DFT results

We ran PBEsol on LaCoGe2Si (I4mm) and found that its formation energy is -0.70 eV/atom.
When Hf2Zr2RuRh3 (Cm) (2/2 superlattice) is calculated with PBEsol, the formation energy is -0.78 eV/atom.
When β1-trinickel silicide is calculated with SCAN+rVV10 (remark: doubtful: it includes the strain energy of another functional's geometry), the formation energy is -0.48 eV/atom. As measured, Ni3Si (Pm-3m) has a formation enthalpy of -149.1 kJ/mol (298 K).
When CdZn2Sb2 (P-3m1) is calculated with PBEsol, the formation energy is 0.04 eV/atom.
We ran HSE06 on Nb3TaTiMo2 (R3m) (1/1 superlattice) and found that its formation energy is -0.08 eV/atom.
We ran LDA on Zn2C (Fm-3m) and found that its formation energy is 0.66 eV/atom.
We ran PET-OMat-S (machine-learned potential) on β-divanadium nitride (P-31m) and found that its formation energy is -1.01 eV/atom. In experiments on it, the formation enthalpy is -264.5 kJ/mol (298 K).
When NiSnBiSb (Pm) (1/1 superlattice) is calculated with PBEsol, the formation energy is 0.20 eV/atom.
When LuScCu2Si2 (P-6m2) (2/2 superlattice) is calculated with SevenNet-0 (machine-learned potential), the formation energy is -0.66 eV/atom.
When CuNiAlB2 (Cmmm) (1/1 superlattice) is calculated with SCAN (remark: doubtful: it includes the strain energy of another functional's geometry), the formation energy is -0.01 eV/atom.
We ran optB88-vdW on Ba4Mg3Cd (Im-3m) (remark: doubtful: it includes the strain energy of another functional's geometry) and found that its formation energy is -0.17 eV/atom.
We ran vdW-DF2 on Rh2BiSbS2 (P21) (2/2 superlattice) (remark: doubtful: it includes the strain energy of another functional's geometry) and found that its formation energy is -0.32 eV/atom.
We ran PBEsol on HfZrCu2SnSiP2 (P-4m2) (2/2 superlattice) and found that its formation energy is -0.64 eV/atom.
We ran SevenNet-l3i5 (machine-learned potential) on CsKRuI6 (R-3m) (2/2 superlattice) and found that its formation energy is -0.85 eV/atom.
We ran AM05 on ZrPtNiCd (F-43m) (remark: doubtful: it includes the strain energy of another functional's geometry) and found that its formation energy is -0.53 eV/atom.
We ran vdW-DF-cx on ScPtPdCd (I-4m2) (remark: doubtful: it includes the strain energy of another functional's geometry) and found that its formation energy is -0.88 eV/atom.
We ran HSE06 on NbNi2 (Fd-3m) (remark: doubtful: it includes the strain energy of another functional's geometry) and found that its formation energy is 0.00 eV/atom.
When Co2CuAl3 (Cmmm) is calculated with PBEsol, the formation energy is -0.48 eV/atom.
We ran HSE06 on TiTaRuCo3 (R3m) and found that its formation energy is 0.19 eV/atom.
When indium orthovanadate (I41/a) is calculated with r2SCAN, the formation energy is -2.26 eV/atom.
When SrLiSbTe3 (P21/m) is calculated with HSE06, the formation energy is -0.93 eV/atom.
When SmInTe2 (R-3m) is calculated with r2SCAN, the formation energy is -1.12 eV/atom.
We ran r2SCAN on CrWB8 (P2/m) (1/1 superlattice) and found that its formation energy is -0.17 eV/atom.
When BaNiRuGe2 (I-4m2) is calculated with TM (remark: doubtful: it includes the strain energy of another functional's geometry), the formation energy is -0.48 eV/atom.
When Ru6Al5Ge (Cmmm) is calculated with MACE-MPA-0 (machine-learned potential), the formation energy is -0.63 eV/atom.
We ran PBEsol on Nb4Co4InGa (Pmc21) (2 + 2 superlattice) and found that its formation energy is -0.22 eV/atom.
We ran PBEsol on Pt4CuAuIn2 (P4/mmm) (1/1 superlattice) and found that its formation energy is -0.34 eV/atom.
When SrCaMgH6 (P-3m1) (2 + 2 superlattice) is calculated with r2SCAN, the formation energy is -0.51 eV/atom.
We ran PET-OMAD-S (machine-learned potential) on Mg2Au4AlGa (P-6m2) (2/2 superlattice) and found that its formation energy is -0.49 eV/atom.
When LaAuO3 (Ama2) is calculated with r2SCAN, the formation energy is -2.14 eV/atom.
We ran MACE-MPA-0 (machine-learned potential) on Ta3Sb (Pm-3n) and found that its formation energy is -0.09 eV/atom.
We ran HSE06 on HfCoB3 (Cmcm) (remark: doubtful: it includes the strain energy of another functional's geometry) and found that its formation energy is -0.59 eV/atom.